rev-vdW-DF2 gives Al(CH3CH(CH2)CH3) adspecies on the (110) surface of Al/Ru-terminated RuAl a net Bader charge on the adsorbate of 1.03 e, a work function change on adsorption (one adsorbate per 1.01 nm²) of -0.39 eV and a highest harmonic wavenumber of the adsorbate of 3001 cm-1. rev-vdW-DF2 gives N2O* on dmbd-precovered Ru(0001) (1.3 dmbd/nm²) (1.59 nm² cell, dmbd: 2,3-dimethylbutadiene) a net Bader charge on the adsorbate of -1.24 e, a work function change on adsorption of 0.26 eV and a highest harmonic wavenumber of the adsorbate of 846 cm-1. rev-vdW-DF2 predicts that Ir(acac)(CO)2 adsorbed on Ir(211) precovered with 6.6 CH3 per nm² (1.82 nm² cell, acac: acetylacetonate) has a net Bader charge on the adsorbate of -0.52 e, a work function change on adsorption of 0.07 eV and a highest harmonic wavenumber of the adsorbate of 3110 cm-1. rev-vdW-DF2 gives AlH(CH3)2 adsorbed on Al-terminated γ-TiAl(110) precovered with 8.8 Cl per nm² (A = 1.37 nm²) (remark: the surface itself rearranges; the layer rearranges into a lower form than its reference; it may split as it lands; the layer has a lower arrangement that the search missed; the search may have missed a lower arrangement of the layer; may include a further rebuilding of the surface; the layer is metastable) a net Bader charge on the adsorbate of 0.06 e, a work function change on adsorption of -0.35 eV and a highest harmonic wavenumber of the adsorbate of 3029 cm-1. r2SCAN+rVV10 predicts that SiH3(NiPr2) adsorbed on aminated monoclinic HfO2(001), with 3.8 bridging NH2 and 3.8 bridging OH per nm² (0.95 intact molecules per nm²) (remark: the surface is metastable, as it has a lower form) has a net Bader charge on the adsorbate of 0.02 e and a vacuum level shift on adsorption of -0.40 eV. rev-vdW-DF2 gives F-precovered Mo(321) (10.8 F per nm²) with adsorbed CH3 (A = 1.11 nm²) a net Bader charge on the adsorbate of -0.34 e, a work function change on adsorption of 0.06 eV and a highest harmonic wavenumber of the adsorbate of 3000 cm-1. rev-vdW-DF2 gives Rh(cod)Cp adsorbed on Rh(211) precovered with 11.2 H per nm² (1.78 nm² cell, cod: 1,5-cyclooctadiene) a net Bader charge on the adsorbate of 0.29 e, a work function change on adsorption of -1.33 eV and a highest harmonic wavenumber of the adsorbate of 3115 cm-1. rev-vdW-DF2 gives Al(acac)I adsorbed on Al/Cu-terminated θ-CuAl2(101) (acac: acetylacetonate) a net Bader charge on the adsorbate of -1.06 e, a work function change on adsorption (one adsorbate per 1.41 nm²) of -0.10 eV and a highest harmonic wavenumber of the adsorbate of 3062 cm-1. rev-vdW-DF2 gives C2H2 adsorbed on Ru/Si-terminated CsCl-type RuSi(110) precovered with 14.4 Si per nm² (0.97 nm² cell) (remark: the surface itself rearranges; an adsorbed state may be short-lived) a net Bader charge on the adsorbate of -2.41 e, a work function change on adsorption of -0.25 eV and a highest harmonic wavenumber of the adsorbate of 2972 cm-1. rev-vdW-DF2 gives TaF5/Si-terminated TaSi2(10-12) with an I precoverage of 6.5 nm⁻² (A = 1.53 nm²) (remark: the surface itself rearranges; an adsorbed state may be short-lived; the search may have missed a lower arrangement of the layer) a net Bader charge on the adsorbate of -0.20 e, a work function change on adsorption of 0.46 eV and a highest harmonic wavenumber of the adsorbate of 683 cm-1. rev-vdW-DF2 gives H2 on Al/Sc-terminated Al3Sc(111) in the presence of preadsorbed chlorine (8.6 × 10¹⁴ atoms/cm²) (A = 1.16 nm²) a net Bader charge on the adsorbate of 0.00 e, a work function change on adsorption of 0.00 eV and a highest harmonic wavenumber of the adsorbate of 4288 cm-1. r2SCAN+rVV10 predicts that MoO2Cl2 adsorbed on TiN(111), with a full layer of F in the places of the next N (coverage 1.08 per nm², intact) (remark: partly dissociated, with a bond stretched by over 18%; an idealized termination; at best metastable, as a reacted form is lower in r2SCAN+rVV10; a bond of the surface opens) has a net Bader charge on the adsorbate of -0.64 e, a work function change on adsorption of 1.29 eV and a magnitude of the adsorbate's Hirshfeld spin moment of 0.93 μB.